DFT results

compound & space group & theory & remark & result \\
\hline
Ga$_6$PSb$_5$ & #5 & HSE & - & calculated density 5.364 g/cm^3; mean NN distance 2.539 Å; unit-cell edge length a 13.46 Å; lattice parameter b 6.019 Å; lattice parameter c 8.525 Å; conventional-cell β 108.4 ° \\
CdHgMgO$_3$ & #9 & r²SCAN & - & calculated density 7.064 g/cm^3; mean NN distance 2.050 Å; unit-cell edge length a 10.64 Å; lattice parameter b 6.141 Å; lattice parameter c 5.543 Å; conventional-cell β 90.02 ° \\
HgMg$_2$Zn$_2$SeTe$_4$ & #8 & GGA-PBEsol & - & calculated density 5.352 g/cm^3; mean NN distance 2.641 Å; unit-cell edge length a 35.86 Å; lattice parameter b 4.391 Å; lattice parameter c 7.655 Å; conventional-cell β 93.68 ° \\
W$_3$Ta$_3$Al$_2$ & #25 & r²SCAN & - & calculated density 14.64 g/cm^3; mean NN distance 2.599 Å; unit-cell edge length a 5.066 Å; lattice parameter b 5.074 Å; lattice parameter c 5.065 Å; avg. distance from Ta to its 14 NNs 2.946 Å \\
Y4HfC4N & I4/m & r²SCAN & - & calculated density 6.519 g/cm^3; mean NN distance 2.350 Å; unit-cell edge length a 7.808 Å; lattice parameter c 4.982 Å; avg. distance from N to its 6 NNs 2.431 Å; avg. distance from C to its 6 NNs 2.492 Å \\
Cs$_2$KRbMg$_2$Cd$_2$Sb$_4$ & #42 & HSE & - & calculated density 4.477 g/cm^3; mean NN distance 3.208 Å; unit-cell edge length a 9.757 Å; lattice parameter b 9.767 Å; lattice parameter c 17.92 Å; avg. distance from Rb to its 8 NNs 3.792 Å \\
HfMoO$_5$ & #15 & r²SCAN & - & calculated density 5.194 g/cm^3; mean NN distance 1.826 Å; unit-cell edge length a 8.202 Å; lattice parameter b 8.125 Å; lattice parameter c 7.773 Å; conventional-cell β 119.0 ° \\
Pb$_3$GeSe$_4$ & #6 & rVV10 & - & calculated density 6.796 g/cm^3; mean NN distance 2.761 Å; unit-cell edge length a 7.207 Å; lattice parameter b 4.147 Å; lattice parameter c 8.599 Å; conventional-cell β 106.2 ° \\
Cd$_2$Zn$_6$SeS$_5$Te$_2$ & #8 & HSE & - & calculated density 4.842 g/cm^3; mean NN distance 2.435 Å; unit-cell edge length a 14.05 Å; lattice parameter b 8.173 Å; lattice parameter c 8.119 Å; conventional-cell β 125.2 ° \\
In$_3$Ga$_2$AsNSb$_3$ & #1 & r²SCAN & - & calculated density 5.884 g/cm^3; mean NN distance 2.341 Å; unit-cell edge length a 5.999 Å; lattice parameter b 7.267 Å; lattice parameter c 7.284 Å; average N nearest-neighbor distance 1.965 Å \\
Fe$_{12}$CoNiPt$_2$ & #139 & r²SCAN & - & calculated density 9.955 g/cm^3; mean NN distance 2.494 Å; unit-cell edge length a 5.829 Å; lattice parameter c 11.57 Å; avg. distance from Co to its 8 NNs 2.470 Å; avg. distance from Ni to its 8 NNs 2.494 Å \\
CdBe$_2$HgTe$_4$ & #82 & GGA-PBEsol & - & calculated density 6.370 g/cm^3; mean NN distance 2.533 Å; unit-cell edge length a 6.101 Å; lattice parameter c 11.79 Å; avg. distance from Be to its 4 NNs 2.442 Å \\
Sn$_3$SiS$_4$Te$_4$ & #1 & r2SCAN+D3(BJ) & - & calculated density 4.380 g/cm^3; mean NN distance 2.423 Å; lattice parameter c 8.051 Å; avg. distance from Si to its 2 NNs 2.138 Å; avg. distance from Sn to its 2 NNs 2.441 Å \\
Fr$_3$CuAg$_2$Sb$_2$ & #12 & HSE & - & calculated density 6.286 g/cm^3; mean NN distance 3.140 Å; unit-cell edge length a 11.91 Å; lattice parameter b 6.861 Å; lattice parameter c 8.772 Å; conventional-cell β 118.6 ° \\
HfZr3Mo2Si4 & Amm2 & r²SCAN & - & calculated density 7.394 g/cm^3; mean NN distance 2.556 Å; unit-cell edge length a 3.786 Å; lattice parameter b 9.479 Å; lattice parameter c 9.468 Å; avg. distance from Hf to its 6 NNs 2.740 Å \\
Bi$_6$SeS$_5$Te$_3$ & #8 & HSE06+D3 & - & calculated density 7.138 g/cm^3; mean NN distance 2.888 Å; unit-cell edge length a 7.155 Å; lattice parameter b 12.40 Å; lattice parameter c 10.12 Å; conventional-cell β 103.6 ° \\
V2CrRh5 & Amm2 & r²SCAN & not the ground state & calculated density 10.33 g/cm^3; mean NN distance 2.625 Å; unit-cell edge length a 4.297 Å; lattice parameter b 5.415 Å; lattice parameter c 9.238 Å; avg. distance from Cr to its 12 NNs 2.671 Å \\
LaScO$_2$S & #63 & HSE & - & calculated density 4.781 g/cm^3; mean NN distance 2.319 Å; unit-cell edge length a 5.381 Å; lattice parameter b 12.04 Å; lattice parameter c 5.314 Å; avg. distance from S to its 21 NNs 3.508 Å \\
Cu$_5$AgZnO$_8$ & #71 & r²SCAN & - & calculated density 5.387 g/cm^3; mean NN distance 1.906 Å; unit-cell edge length a 6.448 Å; lattice parameter b 6.630 Å; lattice parameter c 8.926 Å; avg. distance from Cu to its 4 NNs 1.882 Å \\
Ba$_4$AlInSn$_2$As$_2$ & #6 & r²SCAN & - & calculated density 4.789 g/cm^3; mean NN distance 2.833 Å; unit-cell edge length a 8.150 Å; lattice parameter b 4.705 Å; lattice parameter c 10.20 Å; conventional-cell β 107.1 ° \\
NiPd$_3$Au$_3$Al & #15 & r²SCAN & - & calculated density 13.61 g/cm^3; mean NN distance 2.681 Å; unit-cell edge length a 5.739 Å; lattice parameter b 14.84 Å; lattice parameter c 5.712 Å; conventional-cell β 91.62 ° \\
Sr3AlO & Pm-3m & r²SCAN & - & calculated density 3.678 g/cm^3; mean NN distance 2.799 Å; unit-cell edge length a 5.169 Å; avg. distance from Sr to its 2 NNs 2.584 Å \\
LuSc$_3$Ge$_4$ & #8 & r²SCAN & - & calculated density 6.372 g/cm^3; mean NN distance 2.704 Å; unit-cell edge length a 8.107 Å; lattice parameter b 7.584 Å; lattice parameter c 5.479 Å; conventional-cell β 111.7 ° \\
Li$_2$Cu$_2$In$_8$As$_3$PS$_8$ & #6 & r²SCAN & - & calculated density 4.570 g/cm^3; mean NN distance 2.447 Å; unit-cell edge length a 8.240 Å; lattice parameter b 4.106 Å; lattice parameter c 16.88 Å; conventional-cell β 90.00 ° \\
LaCe$_3$Pt$_{16}$In$_4$ & #215 & r²SCAN & - & calculated density 15.41 g/cm^3; mean NN distance 2.834 Å; unit-cell edge length a 7.642 Å; avg. distance from Ce to its 16 NNs 3.195 Å; avg. distance from La to its 16 NNs 3.233 Å \\
BaSrSnTiO$_6$ & #216 & GGA-PBEsol & - & calculated density 6.254 g/cm^3; mean NN distance 2.144 Å; unit-cell edge length a 8.030 Å; avg. distance from Ba to its 12 NNs 2.840 Å; avg. distance from Sr to its 12 NNs 2.840 Å \\
BiSb$_3$Te$_6$ & #11 & GGA-PBEsol & - & calculated density 6.700 g/cm^3; mean NN distance 2.950 Å; unit-cell edge length a 12.57 Å; lattice parameter b 4.261 Å; lattice parameter c 13.05 Å; conventional-cell β 108.2 ° \\
Ga$_{12}$TeSe$_5$S$_4$ & #10 & GGA-PBEsol & - & calculated density 5.683 g/cm^3; mean NN distance 2.631 Å; unit-cell edge length a 6.575 Å; lattice parameter b 3.789 Å; lattice parameter c 17.60 Å; conventional-cell β 97.44 ° \\
EuCu$_2$Ga$_2$ & #129 & GGA-PBEsol & - & calculated density 8.005 g/cm^3; mean NN distance 2.582 Å; avg. distance from Cu to its 4 NNs 2.444 Å \\
La$_8$Al$_2$Sb$_2$Se$_3$S & #12 & r²SCAN & - & calculated density 5.597 g/cm^3; mean NN distance 3.109 Å; unit-cell edge length a 15.50 Å; lattice parameter b 8.739 Å; lattice parameter c 9.033 Å; conventional-cell β 125.6 ° \\
Fe$_6$Pd$_3$PtNi$_4$ & #1 & GGA-PBEsol & - & calculated density 10.55 g/cm^3; mean NN distance 2.517 Å; unit-cell edge length a 4.509 Å; lattice parameter b 6.759 Å; lattice parameter c 6.841 Å; avg. distance from Pt to its 12 NNs 2.591 Å \\
Au$_4$Cu$_2$LiZn$_2$ & #12 & r²SCAN & - & calculated density 13.09 g/cm^3; mean NN distance 2.638 Å; unit-cell edge length a 11.94 Å; lattice parameter b 3.819 Å; lattice parameter c 6.160 Å; conventional-cell β 108.0 ° \\